crystal; space group; system; method; result
Al4O9Sb2; P-3; -; r²SCAN; formation energy -2.67 eV/atom
SrP3; C2/m; -; r2SCAN+rVV10; "density 3.42 g/cm³; energy above competing phases -40 meV/atom; cohesive energy 3.94 eV/atom"
PS3Y3; I4_132; temperature: 300; Boltzmann equation in PET-MAD, on a structure that the potential relaxed and DFT didn't; "share of the lattice thermal conductivity that is tunnelling between modes at 300 K by the Boltzmann equation in a learned potential 7 %; share of the heat-carrying phonons' scattering that is by four-phonon collisions at 300 K by the Boltzmann equation in a learned potential 3 %; free path beyond which half of the heat is carried at 300 K by the Boltzmann equation in a learned potential 63.3 nm"
LuInGaAl; Pmmm; -; r²SCAN; "density 8.06 g/cm³; energy above competing phases 52 meV/atom; cohesive energy 3.70 eV/atom; states at Fermi level 0.37 per eV per atom"
B4C4LaTh; P4/m; -; r²SCAN; "phonon-limited resistivity at 300 K along the best direction in r2SCAN 22.01 μΩ cm; ratio of the highest to the lowest resistivity by direction in r2SCAN 1.25; phonon-limited resistivity at 77 K by Ziman's formula in r2SCAN 1.80 μΩ cm; rise of the phonon-limited resistivity with temperature at 300 K in r2SCAN 0.462 % per K; Drude lifetime of the electrons at 300 K in r2SCAN 9.7 fs; plasma energy in r2SCAN 4.61 eV"
LaSeBr; Pca21; -; HSE; computed least direct gap 3.14 eV
Al3Pd2Y; P6/mmm; -; r²SCAN; phonon-limited resistivity at 300 K 14.3 μΩ cm
AuSr; Cmcm; -; r²SCAN; formation energy -0.82 eV/atom